compound & symmetry & functional & volume [Å³/atom] \\
\hline
As$_{2}$Te$_{2}$Se & Cm & r²SCAN+D4 & 34.1 \\
monoclinic K2TeI6 & P21/c & GGA-PBE & 45.6 \\